Simulation summary

## Fr2PtI6 (Fm-3m, cubic)
r2SCAN + SOC results
valence-band spin splitting Δv: 0.00 meV
valence-band spin-splitting constant: 0.00 eV Å
CB spin splitting: 0.00 meV
conduction band spin splitting parameter αc: 0.00 eV Å

## Sr4HfN4 (P-1, triclinic)
DFT-r2SCAN results
average Sr Bader charge: 1.42 e
average Hf Bader charge: 2.12 e
average N Bader charge: -1.95 e

## FrZnBr3 (C2/m, monoclinic)
r2SCAN+rVV10 results
enthalpy of formation: -1.5 eV/atom

## Sr2ZrRh4Sb3 (P-4m2, tetragonal)
DFT-r2SCAN results
real part of the dielectric function at 633 nm: 3.6
imaginary part of the dielectric function at 633 nm: 11

## Y4ZnTe3 (Cmmm, orthorhombic)
r2SCAN+rVV10 results
average Y Bader charge: 1.64 e
average Zn Bader charge: -2.04 e
average Te Bader charge: -1.50 e

## MgPt4ZnGa2 (R-3m, rhombohedral)
DFT-r2SCAN results
4p orbital population per Ga atom (occupied states): 2.6
barycentre of the filled part of the Ga 4p band referenced to the Fermi energy: -4.62 eV

## C-type indium metaphosphate
r2SCAN + SOC results
valence-band spin splitting Δv: 0.00 meV
CB spin splitting: 0.00 meV

## orthorhombic Y2TiO5 (Pnma, orthorhombic)
r2SCAN shifted to the HSE06 gap results
direct optical absorption onset E_onset at 1 μm⁻¹: 5.35 eV
calculated absorption onset relative to the band gap: 0.17 eV
direct optical absorption onset E_onset at 10 μm⁻¹: 5.54 eV
α_direct at λ = 589 nm: 0.00 per μm
ideal solar cell efficiency for a 0.5 μm thick absorber with direct absorption only: 0.0 %

## LaPd2As2 (P4/nmm, tetragonal)
DFT-r2SCAN results
shear modulus: 38.7 GPa
Young modulus: 105 GPa
Poisson's ratio (μ): 0.35
volumetric mass density: 8.45 g/cm3
bulk modulus under hydrostatic loading: 117 GPa
Ranganathan–Ostoja-Starzewski anisotropy index: 0.16

## Hg2GeSe (Pmn21, orthorhombic)
r2SCAN+rVV10 results
Drude plasma energy ħΩ_p: 4.01 eV
RMS Fermi velocity: 10.2 ×10⁵ m/s
product of electrical resistivity ρ and carrier mean free path λ: 34.6 ×10⁻¹⁶ Ω m²
ωp,min: 3.05 eV
ħω_p (max): 4.61 eV
ρ0λ along the best axis: 28.1 ×10⁻¹⁶ Ω m²

## C6H6AgNO3S (P21/c)
r2SCAN+rVV10 results
bulk modulus B0: 27 GPa

## TlCuPuSe3 (Cmcm)
r2SCAN+rVV10 shifted to the HSE06 gap results
calculated absorption onset relative to the band gap: 0.72 eV
direct optical absorption onset E_onset at 10 μm⁻¹: 1.45 eV
α_direct at λ = 589 nm: 32 per μm
ideal solar cell efficiency for a 0.5 μm thick absorber with direct absorption only: 10.0 %

## CsAg3HfS4 (P-43m)
r2SCAN+rVV10 results
unsigned quadrupole coupling constant (QCC) of S: 11.3 MHz
position of the highest-frequency peak in the sulfur NQR spectrum: 5.67 MHz

## BaAg2CuF6 (P21/c)
DFT-r2SCAN results
elastic modulus c11: 85.8 GPa
elastic modulus c12: 62.5 GPa
elastic modulus c13: 45.9 GPa
elastic modulus c22: 95.2 GPa
elastic modulus c23: 42.2 GPa
elastic modulus c33: 60.6 GPa

## CuCr2PaO8 (I-4m2, tetragonal)
r2SCAN+U results
enthalpy of formation: -2.2 eV/atom

## Ra2BeSb2 (Ibam)
r2SCAN+rVV10 results
average Ra Bader charge: 1.31 e
average Be Bader charge: 1.31 e
average Sb Bader charge: -1.97 e

## dibarium ferrite (P4/mmm, tetragonal)
r2SCAN+U results
convex hull distance ΔE_hull: 44 meV per atom
volumetric mass density: 6.00 g/cm3

## Rb3AlSb2 (Ibam)
r2SCAN+rVV10 results
unsigned quadrupole coupling constant (QCC) of Sb: 234 MHz
position of the highest-frequency peak in the antimony NQR spectrum: 69.4 MHz

## La3AlGe (Fmmm, orthorhombic)
DFT-r2SCAN results
dNN(Al–Al): 2.64 Å
dNN(La–Ge): 3.14 Å
dNN(La–La): 3.17 Å

## BaRh2SnGe (I4mm, tetragonal)
DFT-r2SCAN results
shear modulus: 37.3 GPa
Young modulus: 93.6 GPa
Poisson's ratio (μ): 0.25
volumetric mass density: 7.74 g/cm3
bulk modulus under hydrostatic loading: 55.2 GPa
Ranganathan–Ostoja-Starzewski anisotropy index: 1.5

## PbAl2Cl8 (C2/c)
r2SCAN+rVV10 results
hole mass along the b-axis: 3.4 m₀
mh* (13° from c): 5.8 m₀
effective hole mass along a direction tilted 13° from the normal to the b–c plane: 13 m₀

## BaScF5 (Immm)
DFT-HSE06 results
calculated minimum direct band gap: 8.98 eV
calculated electronic band gap Eg with SOC included: 8.90 eV

## La4P2TeS (P2/m, monoclinic)
r2SCAN+rVV10 results
dNN(La–P): 2.93 Å
dNN(La–S): 3.09 Å
dNN(La–Te): 3.18 Å

## Mg3Pd2Pt2 (C2/m, monoclinic)
DFT-r2SCAN results
calculated electronic band gap: 0.0 eV